DFT results

Q: What does r2SCAN with HSE06 band edges give for F incorporated on the O sublattice in La4Si2O7Se3 in I41/amd (lattice site 32i, frac. coords [0.12, 0.11, 0.04])?
A: The PL band width W(300 K) for hole capture by the -1 state is 0.63 eV.

Q: What does r2SCAN with HSE06 band edges give for an O vacancy in Ti3W(PO4)6 in R3 (Wyckoff site 9b, x = 0.02, y = 0.82, z = 0.05, growth conditions minimizing the defect formation energy) (remark: further charges may be stable)?
A: The energy of defect formation with the Fermi level at the gap centre is 0.60 eV.

Q: What does r2SCAN+U+rVV10 give for a neutral Cr vacancy in chromium(V) fluoride (CrF5) in Pbcm (Cr-rich)?
A: The ΔM_tot is 0.0 μ_B.

Task: estimate the r2SCAN+rVV10 result for Sr2NiIr in R3m.
Answer: calculated electronic band gap of a single layer 0.00 eV